{"compound": "reaction [Co(C₂H₄NO₂)(H₂O)₄]²⁺ + C₂H₄NO₂⁻ ⇌ [Co(C₂H₄NO₂)₂(H₂O)₂]⁺ + 2 H₂O in aqueous solution", "system": "ligand, in any protonation state: glycinate", "method": "DLPNO-CCSD(T)/CBS//B3LYP-D4 plus ωB97M-V/SMD solvation with no outer waters", "remark": "the same calculation in ωB97M-V/SMD missed its lab check; the method's mean absolute error on like measurements is 9.5 log units", "log₁₀ K_bind (25 °C)": 24.3}